{"formula": "solid Mg(C5Me5)(C2H12B2N)(thf) (C2H12B2N has SMILES [BH3-][N+]([BH3-])(C)C)", "case": "molecular crystal, space group P21/c, Z = 4 in the primitive cell", "xc": "rev-vdW-DF2", "⟨Mg–O⟩ [angstrom]": 2.086, "⟨Mg–C⟩ [angstrom]": 2.407, "⟨Mg–B⟩ [angstrom]": 2.507, "shortest intermolecular C···H distance [angstrom]": 2.59, "shortest intermolecular C···B distance [angstrom]": 3.36, "shortest intermolecular B···H distance [angstrom]": 2.95}